First-principles data

Au3 Ba1 Pt2 (space group P6/mmm) / PBEsol / elastic constant C44 59.83 GPa / Poisson's ratio (Hill average) 0.335 / longitudinal speed of sound in a polycrystal 3.570 km/s / transverse speed of sound in a polycrystal 1.777 km/s / elastic Debye temperature 217.4 K
Ta2V (space group P4/mmm) / MACE-MPA-0 (machine-learned potential) / elastic constant C44 27.68 GPa / Poisson's ratio (Hill average) 0.406 / longitudinal speed of sound in a polycrystal 4.159 km/s / transverse speed of sound in a polycrystal 1.655 km/s / elastic Debye temperature 218.8 K
Br2 Cs1 F12 Rb1 (space group R-3m) / PET-MAD-S 1.6 (machine-learned potential) / elastic constant C44 1.36 GPa / highest zone-centre vibration of the computed cell 584.6 cm⁻¹ / energy of mixing from CsBrF6 and RbBrF6 in the R-3m structure 1.871 meV/atom / Poisson's ratio (Hill average) 0.353
Hf1 P3 Y2 (space group I4/mmm) / SevenNet-l3i5 (machine-learned potential) / elastic constant C44 38.71 GPa / Poisson's ratio (Hill average) 0.287 / longitudinal speed of sound in a polycrystal 5.318 km/s / transverse speed of sound in a polycrystal 2.907 km/s / elastic Debye temperature 349.5 K
Y3RuNi2 (space group P4/mmm) / MACE-MPA-0 (machine-learned potential) / elastic constant C44 31.97 GPa / Poisson's ratio (Hill average) 0.312 / longitudinal speed of sound in a polycrystal 4.484 km/s / transverse speed of sound in a polycrystal 2.345 km/s / elastic Debye temperature 289.0 K
BaPbCl4 (space group P4/mmm) / PET-OMat-S (machine-learned potential) / elastic constant C44 6.15 GPa / Poisson's ratio (Hill average) 0.359 / longitudinal speed of sound in a polycrystal 3.308 km/s / transverse speed of sound in a polycrystal 1.551 km/s / elastic Debye temperature 164.5 K
In3 Pd2 Sc3 (space group P-62m) / PET-MAD-S 1.6 (machine-learned potential) / elastic constant C44 59.05 GPa / Poisson's ratio (Hill average) 0.238 / longitudinal speed of sound in a polycrystal 4.512 km/s / transverse speed of sound in a polycrystal 2.647 km/s / elastic Debye temperature 320.6 K
La2RuZn4 (space group P4/nmm) / PET-OMat-S (machine-learned potential) / elastic constant C44 33.36 GPa / Poisson's ratio (Hill average) 0.296 / longitudinal speed of sound in a polycrystal 4.022 km/s / transverse speed of sound in a polycrystal 2.163 km/s / elastic Debye temperature 263.5 K
Ag2 Al1 Y3 (space group P-3m1) / PET-OMat-S (machine-learned potential) / elastic constant C44 25.66 GPa / Poisson's ratio (Hill average) 0.315 / longitudinal speed of sound in a polycrystal 4.120 km/s / transverse speed of sound in a polycrystal 2.144 km/s / elastic Debye temperature 247.1 K
Fe1 Ir1 Ti2 (space group P4/mmm) / PET-OMat-S (machine-learned potential) / elastic constant C44 69.36 GPa / Poisson's ratio (Hill average) 0.357 / longitudinal speed of sound in a polycrystal 5.090 km/s / transverse speed of sound in a polycrystal 2.402 km/s / elastic Debye temperature 333.3 K
AgSb3Te4 (space group I4/mmm) / MACE-MPA-0 (machine-learned potential) / elastic constant C44 9.44 GPa / Poisson's ratio (Hill average) 0.318 / longitudinal speed of sound in a polycrystal 3.135 km/s / transverse speed of sound in a polycrystal 1.619 km/s / elastic Debye temperature 172.8 K
Sc1 Se1 Zr1 (space group P4/nmm) / PET-OMat-S (machine-learned potential) / elastic constant C44 40.84 GPa / Poisson's ratio (Hill average) 0.298 / longitudinal speed of sound in a polycrystal 4.757 km/s / transverse speed of sound in a polycrystal 2.552 km/s / elastic Debye temperature 303.1 K
Ga1 In1 S1 Te1 (space group P-3m1) / MACE-MPA-0+D3(BJ) (machine-learned potential) / elastic constant C44 4.86 GPa / Poisson's ratio (Hill average) 0.337
Ag2 B1 In1 Se4 (space group I-4) / PET-OMat-S (machine-learned potential) / elastic constant C44 21.13 GPa / Poisson's ratio (Hill average) 0.354 / longitudinal speed of sound in a polycrystal 3.690 km/s / transverse speed of sound in a polycrystal 1.756 km/s / elastic Debye temperature 203.4 K
B3 N2 P1 (space group I-4m2) / PET-OMAD-S (machine-learned potential) / elastic constant C44 281.2 GPa / Poisson's ratio (Hill average) 0.155 / Vickers hardness (empirical estimate) 35.18 GPa / longitudinal speed of sound in a polycrystal 13.07 km/s / transverse speed of sound in a polycrystal 8.349 km/s / elastic Debye temperature 1391 K
Fe13 Ir3 (space group P4/mmm) / PET-OMat-S (machine-learned potential) / elastic constant C44 114.2 GPa / Poisson's ratio (Hill average) 0.273 / longitudinal speed of sound in a polycrystal 5.071 km/s / transverse speed of sound in a polycrystal 2.833 km/s / elastic Debye temperature 404.7 K